{"formula": "HfTi4C2N3", "sg": "Imm2", "case": "+2% biaxial strain in the (001) plane", "xc": "PET-OMat-S (machine-learned potential)", "energy relative to the unstrained cell [meV/atom]": 14.03, "mean in-plane stress, positive in tension [GPa]": 10.51}
{"formula": "ZrSnTe4", "case": "sheet, +1.6% biaxial strain in its plane", "xc": "PET-OMat-S (machine-learned potential)", "energy relative to the unstrained cell [meV/atom]": 3.404, "mean in-plane stress, positive in tension [N/m]": 0.675}
{"formula": "GeHf3O8", "sg": "C2", "case": "[001]–[010] shear strain: +3.38%", "xc": "hybrid DFT (HSE06)", "remark": "doubtful: it includes the strain energy of another functional's geometry", "energy relative to the unstrained cell [meV/atom]": 2.162}
{"formula": "PtCu2", "sg": "C2/m", "case": "+3% biaxial strain in the (001) plane, other dimensions held", "xc": "PET-MAD-S 1.6 (machine-learned potential)", "energy relative to the unstrained cell [meV/atom]": 25.58, "mean in-plane stress, positive in tension [GPa]": 9.753}
{"formula": "Cd5Te6Zn", "sg": "P3m1", "case": "(11-20) in-plane biaxial strain of +1.5%", "xc": "PET-OMAD-S (machine-learned potential)", "energy relative to the unstrained cell [meV/atom]": 3.135, "mean in-plane stress, positive in tension [GPa]": 1.000}
{"formula": "ordered W0.75Mo0.25O3", "sg": "Cmmm", "case": "[001]–[100] shear strain: +6.75%", "xc": "DFT (LDA)", "energy relative to the unstrained cell [meV/atom]": 13.06, "shear stress [GPa]": 4.592}
{"formula": "BiCdSbSn", "sg": "Pmm2", "case": "(100) in-plane biaxial strain of -3%", "xc": "DFT (LDA)", "remark": "doubtful: it relaxed to a cell whose proportions differ from the given one's by over 8%", "energy relative to the unstrained cell [meV/atom]": 10.77, "mean in-plane stress, positive in tension [GPa]": -2.241}
{"formula": "SSeSn", "sg": "C2/m", "case": "-0.75% axial strain in the [010] direction", "xc": "PET-OMat-S+D3(BJ) (machine-learned potential)", "energy relative to the unstrained cell [meV/atom]": 0.398, "uniaxial stress, positive in tension [GPa]": -0.710}
{"formula": "As4In5N", "sg": "R3m", "case": "[0001]–[1-100] shear strain: +4.5%", "xc": "PET-OMat-S (machine-learned potential)", "energy relative to the unstrained cell [meV/atom]": 3.670, "shear stress [GPa]": 0.955}
{"formula": "sillimanite (Al2O5Si)", "sg": "Pnma", "case": "(100) in-plane biaxial strain of -3%", "xc": "rigid-ion Morse (force field)", "energy relative to the unstrained cell [meV/atom]": 19.17, "mean in-plane stress, positive in tension [GPa]": -10.44}
{"formula": "sodium tetrafluoroaurate(III)", "sg": "I4/mcm", "case": "biaxially strained by +2% in the (110) plane, cell otherwise fixed", "xc": "PET-OMat-S (machine-learned potential)", "energy relative to the unstrained cell [meV/atom]": 2.661, "mean in-plane stress, positive in tension [GPa]": 1.337}
{"formula": "cadmium indium selenide", "sg": "P-42m", "case": "-3.6% [100] uniaxial strain, lateral dimensions fixed", "xc": "PBE+D3(BJ)", "energy relative to the unstrained cell [meV/atom]": 5.860, "uniaxial stress, positive in tension [GPa]": -1.848}
{"formula": "OSSn2", "case": "ultrathin sheet, both in-plane lattice constants changed by +2%", "xc": "DFT-PBEsol", "energy relative to the unstrained cell [meV/atom]": 3.292, "mean in-plane stress, positive in tension [N/m]": 0.730}
{"formula": "TaZn2", "sg": "P63/mmc", "case": "(0001) in-plane biaxial strain of -1%", "xc": "DFT-PBE", "energy relative to the unstrained cell [meV/atom]": 3.096, "mean in-plane stress, positive in tension [GPa]": -3.069}
{"formula": "CoCuGeSi", "sg": "Pmc21", "case": "-2.4% axial strain in the [010] direction", "xc": "PET-OMat-S (machine-learned potential)", "energy relative to the unstrained cell [meV/atom]": 2.070, "uniaxial stress, positive in tension [GPa]": -2.022}
{"formula": "pyrochlore La2Ti2O7", "sg": "Fd-3m", "case": "-3% uniaxial strain along [110]", "xc": "DFT-PBE", "energy relative to the unstrained cell [meV/atom]": 9.144, "uniaxial stress, positive in tension [GPa]": -7.460}
{"formula": "C", "sg": "Fd-3m", "case": "+1% biaxial strain in the (001) plane", "xc": "Tersoff (force field)", "energy relative to the unstrained cell [meV/atom]": 4.102, "mean in-plane stress, positive in tension [GPa]": 11.38}
{"formula": "PtW", "sg": "Pmma", "case": "biaxially strained by -3% in the (100) plane, cell otherwise fixed", "xc": "CHGNet 0.3.0 (machine-learned potential)", "energy relative to the unstrained cell [meV/atom]": 68.25, "mean in-plane stress, positive in tension [GPa]": -25.02}
{"formula": "Sr2AsH", "sg": "P4/mmm", "case": "-3% biaxial strain in the (001) plane, other dimensions held", "xc": "DFT-PBE", "energy relative to the unstrained cell [meV/atom]": 17.10, "mean in-plane stress, positive in tension [GPa]": -3.583}
{"formula": "MoSSe", "sg": "P-6m2", "case": "[11-20]–[1-100] shear strain: +6.75%", "xc": "GFN1-xTB (tight binding)", "energy relative to the unstrained cell [meV/atom]": 13.75, "shear stress [GPa]": 3.426}
{"formula": "CaCo10Ti", "sg": "P6/mmm", "case": "(0001) in-plane biaxial strain of -3%", "xc": "PET-OMat-S (machine-learned potential)", "energy relative to the unstrained cell [meV/atom]": 19.51, "mean in-plane stress, positive in tension [GPa]": -8.435}
{"formula": "WPt6Al6", "sg": "Cm", "case": "-3% biaxial strain in the (001) plane", "xc": "DFT-PBEsol", "remark": "doubtful", "energy relative to the unstrained cell [meV/atom]": 12.82, "mean in-plane stress, positive in tension [GPa]": -1.003}
{"formula": "ordered In0.25Ga0.75Sb", "sg": "Pm", "case": "-3% axial strain in the [001] direction", "xc": "PET-MAD-S 1.6 (machine-learned potential)", "energy relative to the unstrained cell [meV/atom]": 6.701, "uniaxial stress, positive in tension [GPa]": -2.294}
{"formula": "CrFeO3", "sg": "R-3", "case": "+2.4% axial strain in the [0001] direction", "xc": "rigid-ion Morse (force field)", "energy relative to the unstrained cell [meV/atom]": 4.446, "uniaxial stress, positive in tension [GPa]": 6.250}
{"formula": "AlAsCuI", "case": "ultrathin sheet, both in-plane lattice constants changed by +2.4%", "xc": "PET-OMat-S (machine-learned potential)", "energy relative to the unstrained cell [meV/atom]": 7.035, "mean in-plane stress, positive in tension [N/m]": 1.285}
{"formula": "ordered Si0.5Ge0.5", "sg": "R-3m", "case": "+3% [11-20] uniaxial strain, lateral dimensions fixed", "xc": "PET-MAD-S 1.6 (machine-learned potential)", "energy relative to the unstrained cell [meV/atom]": 8.448, "uniaxial stress, positive in tension [GPa]": 4.115}
{"formula": "Y2ScInN4", "sg": "P2/m", "case": "-1% biaxial strain in the (010) plane", "xc": "MACE-MPA-0+D3(BJ) (machine-learned potential)", "energy relative to the unstrained cell [meV/atom]": 3.159, "mean in-plane stress, positive in tension [GPa]": -3.907}
{"formula": "cubic tantalum(IV) carbide", "case": "-3% axial strain in the [111] direction", "xc": "PET-OMat-S (machine-learned potential)", "energy relative to the unstrained cell [meV/atom]": 11.21, "uniaxial stress, positive in tension [GPa]": -10.90}
{"formula": "greenockite (cadmium monosulfide)", "case": "(0001) in-plane biaxial strain of -0.75%", "xc": "DFT-PBE", "energy relative to the unstrained cell [meV/atom]": 0.830, "mean in-plane stress, positive in tension [GPa]": -0.659}
{"formula": "AlCNa3Se", "sg": "Ima2", "case": "(001) in-plane biaxial strain of +1%", "xc": "DFT-PBEsol", "energy relative to the unstrained cell [meV/atom]": 0.568, "mean in-plane stress, positive in tension [GPa]": 0.558}
{"formula": "LuNbO8Si2", "sg": "I-4m2", "case": "(100) in-plane biaxial strain of +1.2%", "xc": "DFT-PBE", "energy relative to the unstrained cell [meV/atom]": 4.742, "mean in-plane stress, positive in tension [GPa]": 5.534}
{"formula": "ordered In0.25Ga0.75Te0.25Se0.75", "sg": "P3m1", "case": "(0001) in-plane biaxial strain of +0.75%", "xc": "r²SCAN+rVV10", "energy relative to the unstrained cell [meV/atom]": 0.978, "mean in-plane stress, positive in tension [GPa]": 0.759}